Computed values

[AM05] Al3As2Sb in Pm, No. 6: CBM effective mass = 0.13 mₑ
[mBJ] scandium tantalate in P21, No. 4, on the lattice of YTaO4 (remark: doubtful): CBM effective mass = 3.53 mₑ
[RPBE+U] sodium bismuth oxide Na3BiO4 in I-42m, No. 121: CBM effective mass = 0.57 mₑ
[LDA] ordered Zr0.5Ti0.5O2 in I41/amd, No. 141, +1% biaxial strain in the (100) plane: CBM effective mass = 1.22 mₑ
[WC] SnSi3O8 in C2/m, at 9 GPa: CBM effective mass = 0.41 mₑ
[LDA] barium lead zirconium oxide BaPbZr2O6 in Pmm2, No. 25, +3% biaxial strain in the (001) plane (remark: doubtful): CBM effective mass = 0.72 mₑ
[r2SCAN] ordered Ba0.5Sr0.5TiO3 in Pm, No. 6, +1.2% biaxial strain in the (001) plane: CBM effective mass = 0.78 mₑ
[PBEsol] cubic strontium stannate in Pm-3m, No. 221: CBM effective mass = 0.20 mₑ
[PBEsol] W2SSe3, sheet, +1% uniaxial strain in its plane, at right angles to a shortest lattice vector: CBM effective mass = 0.31 mₑ
[SCAN] ordered GaTe0.5Se0.5 in P-6m2, No. 187: CBM effective mass = 0.08 mₑ
[PBEsol] corundum-type rhodium sesquioxide, +1.6% biaxial strain in the (0001) plane, other dimensions held: CBM effective mass = 2.33 mₑ
[PBEsol+D3] ordered In0.4Al0.6P0.4As0.6 in R3m, No. 160: CBM effective mass = 0.36 mₑ
[PBE] Sc4GaN5 in R-3m: CBM effective mass = 0.31 mₑ
[LDA] molybdenum trisulphide, 2D form: CBM effective mass = 1.05 mₑ
[PBE+D4] cubic perovskite LAO, +1.5% uniaxial strain along [110]: CBM effective mass = 0.56 mₑ
[LDA] Zn3SeTe2 in I-4m2, No. 119, -1.2% uniaxial strain along [001]: CBM effective mass = 0.08 mₑ